Calculated properties

We ran PBEsol on MnPd₅ (space group No. 38) and found that its theoretical density is 11.23 g/cm3, its nearest-neighbor distance averaged over all atoms is 2.675 Å, its length of lattice vector a is 4.471 Å, its b-axis length is 2.793 Å, its c lattice constant is 13.90 Å and its ⟨d⟩ from the Pd site to its 12 NNs is 2.740 Å.

We ran r2SCAN on Hf₂InO (space group No. 194) and found that its theoretical density is 12.26 g/cm3, its nearest-neighbor distance averaged over all atoms is 2.501 Å, its length of lattice vector a is 3.105 Å, its c lattice constant is 15.83 Å and its ⟨d⟩ from the O site to its 6 NNs is 2.309 Å.

We ran r2SCAN on HfTiC (space group No. 129) and found that its theoretical density is 10.22 g/cm3, its nearest-neighbor distance averaged over all atoms is 2.444 Å, its length of lattice vector a is 3.400 Å, its c lattice constant is 6.704 Å and its ⟨d⟩ from the C site to its 9 NNs is 2.474 Å.

We ran r²SCAN+D3(BJ) on HfPt₂Se₆ (space group No. 12) and found that its theoretical density is 8.256 g/cm3, its nearest-neighbor distance averaged over all atoms is 2.531 Å, its length of lattice vector a is 12.29 Å, its b-axis length is 3.713 Å, its c lattice constant is 10.31 Å and its conventional-cell β is 116.9 degrees.